According to PET-OMat-S (machine-learned potential), BaSr2Ag6 (P6/mmm) has a frequency of the lowest Γ-point optical mode (negative values denote imaginary frequencies) of 50.22 cm⁻¹.
At the MACE-MPA-0 (machine-learned potential) level, AlS2Sn (R-3m, #166) shows a frequency of the lowest Γ-point optical mode (negative values denote imaginary frequencies) of 38.99 cm⁻¹.